DFT results

We ran r2SCAN on AlCuKF₆ in P-42₁m, tetragonal and found that its V/N is 13 Å3/atom.

When RuRhO₄ in Cmmm, orthorhombic is calculated with r2SCAN, the V/N is 10 Å3/atom.